Calculated properties

When a neutral N vacancy in Y3Si6N11 in P4bm is calculated with r2SCAN meta-GGA, the vacancy-induced change in total magnetic moment is 1 μB. We ran r2SCAN+D4 on a neutral Te vacancy in ThBiYTe2 in R3m and found that its vacancy-induced change in total magnetic moment is 0.00 μB. When a neutral O vacancy in double perovskite LuCa2SbO6 is calculated with r2SCAN meta-GGA, the vacancy-induced change in total magnetic moment is 0.00 μB. When a neutral Zr vacancy in RhZr2B5 in R-3m is calculated with r2SCAN meta-GGA, the vacancy-induced change in total magnetic moment is 0.00 μB. We ran r2SCAN meta-GGA on a neutral Ca vacancy in Rh3CaGe2 in Imma and found that its vacancy-induced change in total magnetic moment is 0.00 μB. When a neutral O vacancy in Al14Ca11O32 in C2 is calculated with r2SCAN meta-GGA, the vacancy-induced change in total magnetic moment is 0.00 μB. We ran r2SCAN meta-GGA on a neutral N vacancy in Li2MgHfZrN4 in P2/c and found that its vacancy-induced change in total magnetic moment is 0.00 μB. When a neutral Se vacancy in Pd3Se2 in R32 is calculated with r2SCAN meta-GGA, the vacancy-induced change in total magnetic moment is 0.00 μB. We ran r2SCAN+rVV10 on a neutral S vacancy in LaSr12Ba4AsS16 in P-1 and found that its vacancy-induced change in total magnetic moment is 0.00 μB. We ran r2SCAN meta-GGA on a neutral Rh vacancy in half-Heusler RhHfSb and found that its vacancy-induced change in total magnetic moment is 0.00 μB. We ran r2SCAN meta-GGA on a neutral Y vacancy in Ga3Co4Y5 in Pm and found that its vacancy-induced change in total magnetic moment is 0.85 μB. We ran r2SCAN meta-GGA on a neutral N vacancy in W5TaTi4N10 in Cm and found that its vacancy-induced change in total magnetic moment is 0.00 μB.